According to r2SCAN, monoclinic lithium hexafluorophosphate (space group P21/c) has a high-frequency dielectric constant of 1.85.
At the r2SCAN+rVV10 level, rhombohedral NaAcS2 (space group R-3m) shows a net spin moment of 0.00 μ_B/atom.